According to DFT-r2SCAN, ZnBa2F6 (P2_1/c, #14) has a field gradient Vzz (Ba) of -5.64 ×10²¹ V/m², a field gradient's asymmetry (Ba) of 0.68, a quadrupole coupling size (Ba) of 32.2 MHz, a highest NQR line (Ba) of 17.3 MHz, a field gradient Vzz (Zn) of 2.84 ×10²¹ V/m² and a field gradient's asymmetry (Zn) of 0.53.
At the DFT-r2SCAN level, Fe8ZrMg3 (R3m, #160) shows a mean Bader basin volume (Mg) of 5.9 Å³, a mean Bader basin volume (Zr) of 15.3 Å³ and a mean Bader basin volume (Fe) of 17.6 Å³.
At the DFT-r2SCAN level, GaPdNiZr (F-43m, #216) shows an interband ε2 (3 eV) of 12 and an interband ε2 (5 eV) of 11.
According to DFT-r2SCAN, Pt3Pd2Fe4 (C2/m, #12) has a magnetisation of 1.34 T and a spin polarisation at Fermi level of -66 %.
According to DFT-r2SCAN, Ta4Nb4Mo3 (C2/m) has a mean Bader charge (Ta) of 0.10 e, a mean Bader charge (Nb) of 0.31 e and a mean Bader charge (Mo) of -0.55 e.
At the DFT-r2SCAN level, FeRhPt3 (Cmcm) shows a states at the Fermi level of 0.68 per eV per atom.
At the DFT-r2SCAN level, TiAg3 (P4/nmm) shows a bulk modulus of 108 GPa.
At the DFT-r2SCAN level, Ga2PdLa5 (Pbam, #55) shows a states at the Fermi level per eV per atom of its element (La 5d) of 1.06, a states at the Fermi level per eV per atom of its element (La 4f) of 0.12, a states at the Fermi level per eV per atom of its element (Pd 4d) of 0.19, a states at the Fermi level per eV per atom of its element (Ga 4s) of 0.027 and a states at the Fermi level per eV per atom of its element (Ga 4p) of 0.66.
At the DFT-r2SCAN level, OsAgSr2O6 (P-1, #2) shows a magnetisation of 0.085 T and a spin polarisation at Fermi level of 100 %.
According to DFT-r2SCAN, Sc6GeAs2Te3 (C2/m, #12) has a volume of 23 Å³/atom.
According to r2SCAN+U+rVV10, (H3O)Cr(H5O2)F5·2H2O (Pc) has a mean Bader charge (Cr) of 2.08 e, a mean Bader charge (O) of -1.26 e, a mean Bader charge (H) of 0.66 e and a mean Bader charge (F) of -0.75 e.
According to DFT-r2SCAN, LaNbN2 (Pnma) (remark: metallic, and in good metals electrons carry most of the heat) has a bulk over shear modulus of 1.79, a longitudinal sound speed of 6.69 km/s, a transverse sound speed of 3.78 km/s, a mean sound speed of 4.21 km/s, a Debye temperature of 518 K and a minimum lattice thermal conductivity of 1.4 W/(m K).
At the DFT-r2SCAN level, Rh5Ta4As5 (I-4, #82) shows a field gradient Vzz (Ta) of 3.06 ×10²¹ V/m², a field gradient's asymmetry (Ta) of 0.93, a quadrupole coupling size (Ta) of 234 MHz and a highest NQR line (Ta) of 45.5 MHz.
According to r2SCAN+rVV10, NpSrTl2Br8 (P2/m, #10) has an effective density of valence states at 300 K of 1.4e+20 per cm³, a distance to the next valence band of its spin of 0.02 eV and a distance to the valence top of the other spin of 0.01 eV.
According to DFT-r2SCAN, Pt6WMg (P4/mmm, #123) has a volume of 15 Å³/atom.
According to DFT-r2SCAN, AlPt2Y2 (C2/c, #15) has a shear modulus of 41.4 GPa, a Young's modulus of 111 GPa, a Poisson ratio of 0.34, a density of 9.51 g/cm³, a hydrostatic bulk modulus of 115 GPa and a universal anisotropy index of 0.53.
At the DFT-r2SCAN level, skutterudite Co2Ge3S3 (R-3, #148) shows an elastic constant (C15) of -0.9 GPa.
According to r2SCAN+rVV10, Ag3ThI2Br6 (C2/m) has a plasma frequency of 1.24 eV, a rms Fermi velocity of 1.68 ×10⁵ m/s, a resistivity times mean free path of 58.2 ×10⁻¹⁶ Ω m², a lowest plasma frequency of 1.10 eV, a highest plasma frequency of 1.37 eV and a resistivity times mean free path along best axis of 50.9 ×10⁻¹⁶ Ω m².
According to DFT-r2SCAN, Rh3AgZn4 (P4/mmm) has an interband ε2 (0.5 eV) of 53, an interband ε2 (0.75 eV) of 28, an interband ε2 (1 eV) of 22, an interband ε2 (1.25 eV) of 23, an interband ε2 (1.5 eV) of 18 and an interband ε2 (2 eV) of 17.
At the DFT-r2SCAN level, OsY2Ba3O9 (P-3m1, #164) shows a resistivity times mean free path along worst axis of 153 ×10⁻¹⁶ Ω m² and a spin polarisation of current of 100 %.
At the DFT-r2SCAN level, ScNbSi2O8 (I-4m2) shows a bulk modulus of 231 GPa.
At the r2SCAN+U level, NaTiCl2F2 (C2/c) shows a Neel temperature of 0.78 K, a mean field temperature of 1.9 K, a Curie Weiss temperature of -1.9 K, a magnon bandwidth of 0.96 meV and a fastest magnon speed of 0.49 km/s.
At the DFT-r2SCAN level, Mn3P (I-4, #82) shows a magnetic moment of 0.0 μB/atom.
According to DFT-r2SCAN, ScZn2Si (P4/mmm) has an elastic constant (C11) of 193 GPa, an elastic constant (C12) of 67.1 GPa, an elastic constant (C13) of 46.1 GPa, an elastic constant (C33) of 170 GPa, an elastic constant (C44) of 75.1 GPa and an elastic constant (C66) of 80.5 GPa.